Simulation summary

In₄P₃As (P3m1, no. 156), neutral In self-interstitial, 32-atom cell, from the pure elements by GGA-PBEsol (remark: doubtful) -> formation energy 2.25 eV
Zn₂CdMg₃Se₆ (Cm, no. 8), neutral Mg vacancy defect (site 2 of 3), 36-atom cell, from the pure elements by r²SCAN -> formation energy 5.39 eV
Zr₆CN₂ (P-31m, no. 162), neutral C self-interstitial, 27-atom cell, from the pure elements by GGA-PBEsol -> formation energy -2.16 eV
MnCo4Ga3 (Pmmm), neutral Ga vacancy (8-fold site), 32-atom cell, from the pure elements by r²SCAN -> formation energy 2.99 eV
Sb₃Te₂ (R-3m, no. 166), neutral Sb vacancy defect (6-fold site), 65-atom cell, Te-rich by GGA-PBEsol -> formation energy 1.12 eV
CuNa₂As (Cmcm, no. 63), neutral Na vacancy defect, 32-atom cell, from the pure elements by HSE (remark: doubtful: it includes the strain energy of another functional's geometry) -> formation energy 1.94 eV
Zn₃Au₂Rh (P4/mmm, no. 123), neutral Zn on the Au site, 24-atom cell, from the pure elements by GGA-PBEsol -> formation energy 0.30 eV
Y₂TeSe (P4mm, no. 99), neutral Y vacancy defect (next to 4 Se and 2 Te), 32-atom cell, from the pure elements by r2SCAN+SOC (remark: doubtful: it includes the strain energy of another functional's geometry) -> formation energy 1.13 eV
Al₆Pd₄Ca (P-6m2, no. 187), neutral Pd on the Al site (12-fold site), 33-atom cell, from the pure elements by GGA-PBEsol -> formation energy 0.40 eV
Ti4RhBi2 (C2/c), neutral Ti vacancy, 28-atom cell, from the pure elements by PET-OMAD-S (machine-learned potential) -> formation energy 1.62 eV
Fe₂Cs₄O₅ (C2/c, no. 15), neutral Cs vacancy defect (6-fold site), 44-atom cell, from the pure elements by r2SCAN+rVV10 (remark: not the ground state; doubtful: it includes the strain energy of another functional's geometry) -> formation energy 2.58 eV
SnMg₄Sr₂Ge₃ (P-4m2, no. 115), neutral Ge vacancy defect (5-fold site), 30-atom cell, from the pure elements by PET-OMat-S (machine-learned potential) -> formation energy 1.79 eV
Sn₃Pt₂Sc₃ (P31m, no. 157), neutral Sc self-interstitial, 24-atom cell, from the pure elements by PET-MAD-S 1.6 (machine-learned potential) -> formation energy 1.24 eV
Au₂TlKTe₂ (P-3m1, no. 164), neutral Tl vacancy defect, 24-atom cell, from the pure elements by HSE (remark: doubtful: it includes the strain energy of another functional's geometry) -> formation energy 0.86 eV
Bi₃Ga₃Sc₁₀ (P-62m, no. 189), neutral Sc on the Bi site, 32-atom cell, from the pure elements by r2SCAN+SOC (remark: doubtful: it includes the strain energy of another functional's geometry) -> formation energy 3.05 eV
Al₇Ni₅Ca (Imm2, no. 44), neutral Al on the Ni site (next to 6 Al and 4 Ni), 26-atom cell, from the pure elements by GGA-PBEsol -> formation energy -0.14 eV
AlCaAsO (P6₃mc, no. 186), neutral Al self-interstitial, 32-atom cell, from the pure elements by r²SCAN -> formation energy 5.03 eV
ReVW₂S₈ (Pmm2, no. 25), neutral S self-interstitial, 24-atom cell, from the pure elements by rVV10 (remark: doubtful: the cells may differ in a second way, such as a distortion that only some of them made, so their differences needn't come from the stated change) -> formation energy 2.48 eV
Ta3AlB8 (P6/mmm), neutral Al vacancy, 48-atom cell, from the pure elements by r²SCAN (remark: doubtful) -> formation energy -0.40 eV
SnGe₂STe₂ (P3m1, no. 156), neutral Sn vacancy defect, 24-atom cell, from the pure elements by LDA (remark: doubtful: it includes the strain energy of another functional's geometry) -> formation energy 1.45 eV
Cu₈Ni₄Y (C2/m, no. 12), neutral Ni on the Cu site (14-fold site), 26-atom cell, from the pure elements by HSE (remark: doubtful: it includes the strain energy of another functional's geometry) -> formation energy 0.13 eV
InZn₆Cu₆ (C2/m, no. 12), neutral Zn vacancy defect (site 3 of 3), 26-atom cell, from the pure elements by GGA-PBEsol (remark: doubtful) -> formation energy 1.09 eV
Sc8InS4 (I4/m), neutral Sc vacancy (site 1 of 2), 26-atom cell, from the pure elements by r²SCAN -> formation energy 1.92 eV
ZnSrBaAs₂ (Cmc2₁, no. 36), neutral As vacancy defect (6-fold site), 30-atom cell, from the pure elements by r2SCAN+D4 (remark: doubtful: it includes the strain energy of another functional's geometry) -> formation energy 3.40 eV